{"compound": "CdPt4Th5", "space_group": "Pmmm", "method": "r2SCAN", "formation enthalpy [eV/atom]": -0.94}
{"compound": "FePtInO5", "space_group": "P-1", "method": "r²SCAN+U", "maximum magnetic moment on an individual atom [μ_B]": 3.75, "J_s [T]": 0.00, "FM stabilisation energy against the most favourable competing order [meV per magnetic atom]": -15}
{"compound": "HfTbNa3O5", "space_group": "P2/c", "method": "r2SCAN", "remark": "4f levels left out", "computed minimum direct energy gap [eV]": 4.97}
{"compound": "TlZn2AuO4", "space_group": "R-3m", "system": "(10-14) surface", "method": "r2SCAN", "workfunction [eV]": 5.21}
{"compound": "Au5NiCaAs3", "space_group": "P21/c", "method": "r2SCAN", "V/N [Å^3/atom]": 18.9}
{"compound": "ScGe3As5", "space_group": "P21/m", "method": "r²SCAN+rVV10", "density [g cm⁻³]": 4.83, "formation energy ΔE_cp relative to the most competing phases [meV per atom]": 169, "cohesive energy per atom [eV/atom]": 3.76, "N(E_F) [per eV per atom]": 0.12}
{"compound": "HfAl2CaO6", "space_group": "P21/m", "method": "r2SCAN", "total magnetic moment per atom [μB per atom]": 0.00}
{"compound": "KCdOF", "space_group": "P63mc", "method": "r²SCAN+rVV10", "shear elastic modulus [GPa]": 13, "modulus of elasticity [GPa]": 35}
{"compound": "Ni4HfAs4", "space_group": "Imm2", "method": "r²SCAN+rVV10", "V/N [Å^3/atom]": 14.4}
{"compound": "Ag2TeO2", "space_group": "P21/m", "method": "r²SCAN+rVV10", "V/N [Å^3/atom]": 18.8}
{"compound": "SnK2Si3O9", "space_group": "R3", "method": "r2SCAN", "total magnetic moment per atom [μB per atom]": 0.00}
{"compound": "Ge2VN4", "space_group": "P63/mmc", "system": "j: 0.0, double counting: fixed, bands: pbesol, kelvin: 600", "method": "PBEsol+DMFT at 600 K with J = 0 eV and a fixed double counting", "smaller of the magnetic-ion shares of the valence and conduction band edge states in DMFT, taken as 0 when no gap exists or a wide band sets it [%]": 0.00}